First-principles data

formula & space group & system & method & remark & result \\
\hline
CsInBr$_3$ & P$\bar{1}$, No. 2 & (001) surface plane, film 8.7 angstroms in thickness & sX-LDA & - & ionization energy 6.3 eV \\
ScNiZn4 & Pmma & - & hybrid DFT (HSE06) & - & density of states within about 0.4 eV of the Fermi level 0.384 states/eV per atom \\
InGa$_5$AlAs$_7$ & R3m, No. 160 & V$_{As}^{0}$ center (site 7 of 7), 42-atom cell, chemical potentials of the pure elements & SevenNet-0 (machine-learned potential) & - & formation energy 2.8 eV \\
Pt3Au & Pm-3m & - & MACE-MPA-0 (machine-learned potential) & - & shear modulus (Hill average) 47.66 GPa; Young's modulus (Hill average) 132.9 GPa; energy of mixing from Pt and Au in the Fm-3m structure 71.06 meV/atom; Poisson's ratio (Hill average) 0.394; longitudinal speed of sound in a polycrystal 3.677 km/s; transverse speed of sound in a polycrystal 1.538 km/s \\
TiTaSn & - & film with its surfaces parallel to the (001) planes, around 7 angstroms thick, outermost tin swapped out for antimony & hybrid DFT (HSE06) & - & calculated band gap 0.0 eV \\
SnGe$_2$SiS$_8$ & P2, No. 3 & - & DFT (PBEsol) & - & bulk modulus 20 GPa \\
Ta2Mo & C2/m & (100) surface, 16.0 Å film & N12 & - & density of states within about 0.2 eV of the Fermi level 1.074 states/eV per atom \\
CdCo$_2$F$_6$ & P$\bar{3}$1m, No. 162 & (10$\bar{1}$1) surface plane, film 13.2 angstroms in thickness & DFT (r2SCAN) & - & net magnetic moment 0.7 μB/atom \\
SrPdAuSn$_2$ & P4/nmm, No. 129 & - & rMS-RPBEl & doubtful: it includes the strain energy of another functional's geometry & formation energy -0.7 eV/atom \\
Ba$_2$IrO$_6$ & Fm$\bar{3}$m, No. 225 & (110) surface plane, film 8.6 angstroms in thickness & DFT (PBEsol) & - & work function 5.3 eV \\
Sn$_3$BiTe$_4$ & R$\bar{3}$m, No. 166 & (10$\bar{1}$0) surface plane, film 5.3 angstroms in thickness & hybrid DFT (HSE06) & - & density of states within about 0.2 eV of the Fermi level 0.227 states/eV per atom \\
Cu$_2$BiInSe$_4$ & I$\bar{4}$2m, No. 121 & Ti$_{Bi}$ center, 1 out of 4 & DFT (r2SCAN) & - & lattice constant a 5.944 Å; lattice constant c 11.56 Å; mean distance from the doped site to its 4 nearest neighbours 2.511 Å; change in volume per atom -2.566 % \\
Sc$_2$Cu$_2$In & P4/mbm, No. 127 & (101) surface plane, film 12.3 angstroms in thickness & AM05 & doubtful: it includes the strain energy of another functional's geometry & surface energy 1.7 J/m2 \\
Cd$_2$HgSSe$_2$ & I$\bar{4}$m2, No. 119 & (100) surface plane, film 8.5 angstroms in thickness & hybrid DFT (HSE06) & - & surface energy 0.3 J/m2 \\
TiFe$_2$In & P4/mmm, No. 123 & - & r2SCAN+SOC & doubtful & density of states within about 0.2 eV of the Fermi level 0.798 states/eV per atom; largest spin moment on one atom 2.237 μB; largest orbital moment on one atom, in size 0.073 μB \\
VAl$_5$ & P6$_3$22, No. 182 & (10$\bar{1}$0) surface plane, film 12.6 angstroms in thickness & MACE-MPA-0 (machine-learned potential) & - & surface energy 1.6 J/m2 \\
MoSi2-type Ti$_2$Pd & - & Mn$_{Pd}$ center, 1 out of 9 & r2SCAN+rVV10 & - & density of states within about 0.4 eV of the Fermi level 0.713 states/eV per atom \\
Hf$_2$Te$_3$ & R$\bar{3}$, No. 148 & (11$\bar{2}$0) surface plane, film 10.3 angstroms in thickness & hybrid DFT (HSE06) & - & calculated band gap 0.0 eV \\
ZrSnS$_3$Se & Pmn2$_1$, No. 31 & nanosheet, 2L & HSE06+D3 & - & mean distance to the nearest neighbour 2.567 Å; height between the outermost atoms 9.293 Å; mean spacing of the layers 6.223 Å \\
Zr2Rh12AlGa & I4/mmm & - & PET-OMAD-S (machine-learned potential) & - & volume 14 Å³/atom \\
TaRhNiCu & I$\bar{4}$m2, No. 119 & - & WC & - & density of states within about 0.4 eV of the Fermi level 0.459 states/eV per atom \\
Ta2RuPdSn2 & I-42d & - & hybrid DFT (HSE06) & - & shear modulus (Hill average) 75.30 GPa; Young's modulus (Hill average) 197.8 GPa; elastic constant C11 263.3 GPa; elastic constant C12 131.4 GPa; elastic constant C13 132.6 GPa; elastic constant C33 267.6 GPa \\
CrPt$_5$ & P4/mmm, No. 123 & - & MS1 & doubtful: the cells may differ in a second way, such as a distortion that only some of them made, so their differences needn't come from the stated change & net magnetic moment 0.2 μB/atom \\
CaCrP$_2$O$_7$ & P$\bar{1}$, No. 2 & - & DFT (r2SCAN) & not the ground state & largest spin moment on one atom 3.285 μB \\